{"compound": "TiSSe", "system": "point defect As_S in a sheet, 1-in-12 replacement", "method": "GGA-PBEsol", "cell parameter a [Å]": 3.414, "thickness t measured between outermost atomic centres [Å]": 3.171, "doped-site bond distance d_avg, averaged over the 3 nearest neighbours [Å]": 2.491, "ΔA_atom/A_atom [%]": -0.006}
{"compound": "SrCu2B2O6", "space_group": "I4/mcm", "method": "HSE12s", "remark": "not the ground state", "calculated largest Eg near the Fermi energy [eV]": 4.794, "calculated HOMO-LUMO energy gap ΔEHL [eV]": 4.794, "largest atomic spin magnetic moment [μ_B]": 0.798}
{"compound": "Cd4ZnSe5", "space_group": "R3m", "method": "optPBE-vdW", "me* [m₀]": 0.06}
{"compound": "Sr3ZrAl2O9", "space_group": "P-3m1", "method": "r²SCAN", "cell parameter a [Å]": 5.521, "lattice parameter c [Å]": 6.804}
{"compound": "spinel CdIn2O4", "method": "GGA-PBEsol", "calculated largest Eg near the Fermi energy [eV]": 0.974, "calculated HOMO-LUMO energy gap ΔEHL [eV]": 0.974}
{"compound": "Y5NiSe4(001) surface", "space_group": "I4/m", "system": "11.4 Å thick film", "method": "HSE06", "calculated band gap Eg [eV]": 0.00}
{"compound": "CaY3Si8", "space_group": "P-4m2", "system": "neutral point defect V_Y (site 2 of 2), 48-atom supercell", "method": "r²SCAN", "electronic DOS in a window of about ±0.4 eV centered on the Fermi energy [states/eV per atom]": 0.334}
{"compound": "RbSO2H", "space_group": "C2/m", "system": "point defect Se_O (site 2 of 3), 1-in-16 replacement", "method": "SCAN0", "calculated largest Eg near the Fermi energy [eV]": 4.477, "calculated HOMO-LUMO energy gap ΔEHL [eV]": 4.477}
{"compound": "VWAl", "space_group": "P3m1", "method": "MS0", "remark": "doubtful: it includes the strain energy of another functional's geometry", "formation enthalpy [eV/atom]": -0.18}
{"compound": "Cd2GeSiP4", "space_group": "I-4", "method": "MACE-MPA-0+D3(BJ) (machine-learned potential)", "formation enthalpy [eV/atom]": -0.13}
{"compound": "MnNiN2", "space_group": "I-42d", "system": "Al substituting for Ni, 1 in 8", "method": "r²SCAN", "electronic DOS in a window of about ±0.4 eV centered on the Fermi energy [states/eV per atom]": 0.648}
{"compound": "Ti2RuZn", "space_group": "P4/mmm", "system": "neutral point defect Ti_Ru, 32-atom cell, μi = μi(pure element)", "method": "HSE06", "remark": "doubtful: it includes the strain energy of another functional's geometry", "E_form [eV]": 2.47}
{"compound": "PtCo5Al6", "space_group": "Cmmm", "method": "r²SCAN", "magnetization M [μB/atom]": 0.19}
{"compound": "In3GaTeSe2S", "space_group": "P2/m", "method": "r2SCAN+D3(BJ)", "harmonic average of the effective mass of holes over crystal directions [m₀]": 0.255, "mixing energy relative to Ga4TeSe2S and In4TeSe2S in the P2/m structure [meV/atom]": 30.03}
{"compound": "InGa3Al2N6", "space_group": "P2", "system": "neutral point defect In_Ga (site 1 of 2), 24-atom cell, μi = μi(pure element)", "method": "r²SCAN", "E_form [eV]": 1.58}
{"compound": "Zr6PdSe2", "system": "(10-10)-oriented slab, film thickness ~13 Å, plane indexed on the ordered lattice, Hf replacing the outermost Zr atoms", "method": "r²SCAN", "WF [eV]": 3.71}
{"compound": "Bi2Sb4SeTe8", "space_group": "C2/m", "system": "two-dimensional crystal, 2-layer", "method": "SevenNet-0+D3(BJ) (machine-learned potential)", "cleavage energy Ecl [J/m2]": 0.42}
{"compound": "ScGeSb3Te7", "space_group": "P3m1", "system": "Bi substituting for Te (site 6 of 7), 1 in 28", "method": "r²SCAN", "calculated largest Eg near the Fermi energy [eV]": 0.238, "calculated HOMO-LUMO energy gap ΔEHL [eV]": 0.000}
{"compound": "Y2ZnIn(110) surface", "space_group": "Fm-3m", "system": "7.7 Å thick film", "method": "TM", "remark": "doubtful", "electronic DOS in a window of about ±0.2 eV centered on the Fermi energy [states/eV per atom]": 0.857}
{"compound": "Ca2Pt3AuGe4", "space_group": "P-4m2", "system": "neutral point defect Au_i, 30-atom cell, μi = μi(pure element)", "method": "r2SCAN+SOC", "remark": "doubtful: it includes the strain energy of another functional's geometry", "E_form [eV]": 1.73}
{"compound": "Ti5Hf2C2N5", "space_group": "P-1", "system": "point defect O_N (next to 6 Ti), 1-in-10 replacement", "method": "r²SCAN", "substitution energy E_sub [eV]": -1.66}
{"compound": "CoWP2(11-20) surface", "space_group": "P6_3/mmc", "system": "4.9 Å thick film", "method": "optB86b-vdW", "WF [eV]": 5.03}
{"compound": "Cr2GaC MAX phase", "space_group": "P6_3/mmc", "system": "point defect Pd_Ga, 1-in-8 replacement", "method": "rMS-RPBEl", "electronic DOS in a window of about ±0.4 eV centered on the Fermi energy [states/eV per atom]": 0.794}
{"compound": "Sc2FePt", "system": "(110) film, about 11 Å thick", "method": "HSE06", "calculated band gap Eg [eV]": 0.00}
{"compound": "K4RuN6O12", "space_group": "R-3", "system": "neutral point defect V_N, 46-atom supercell", "method": "MVS", "net spin magnetization integrated over the cell [μ_B]": 1.017, "largest atomic spin magnetic moment [μ_B]": 0.381}
{"compound": "Zr2NiCu(001) surface", "space_group": "P2_1/m", "system": "5.9 Å thick film", "method": "r²SCAN", "WF [eV]": 3.07}
{"compound": "Rb2KAs", "space_group": "Cmcm", "method": "WC", "electronic DOS in a window of about ±0.4 eV centered on the Fermi energy [states/eV per atom]": 0.790}
{"compound": "Ga6AlSb7", "space_group": "P1", "system": "point defect Cd_Ga (site 5 of 6), 1-in-12 replacement", "method": "GGA-PBEsol", "remark": "doubtful", "substitution energy E_sub [eV]": 0.54}
{"compound": "trilayer nickelate La4Ni3O8", "system": "point defect Se_Ni (site 2 of 2), 1-in-6 replacement", "method": "r²SCAN", "remark": "doubtful", "spin polarization P close to the Fermi level [%]": -8.49}
{"compound": "HfZr2TaN4", "space_group": "P3m1", "system": "neutral point defect V_N (next to 3 Hf and 3 Zr), 32-atom supercell", "method": "GGA-PBEsol", "electronic DOS in a window of about ±0.4 eV centered on the Fermi energy [states/eV per atom]": 0.327}
{"compound": "Cs2PdTe2", "space_group": "Pbam", "system": "Ga substituting for Pd, 1 in 8", "method": "GGA-PBEsol", "remark": "doubtful: it relaxed to a cell whose proportions differ from the given one's by over 8%", "calculated largest Eg near the Fermi energy [eV]": 0.971, "calculated HOMO-LUMO energy gap ΔEHL [eV]": 0.000}
{"compound": "Ir3Rh(100) surface", "space_group": "I4/mmm", "system": "9.5 Å thick film", "method": "r²SCAN", "surface energy [J/m2]": 3.04}